Calculated properties

We ran rev-vdW-DF2 on solid Hf2(C6H15NSi)2(NMe2)4 (C6H15NSi has SMILES CC(C)(C)[Si](C)(C)[N-2]) (molecular crystal, space group P21/c, Z = 2 in the primitive cell) and found that its wavenumber of the lowest-lying optical phonon at the Brillouin zone center is 22 cm-1.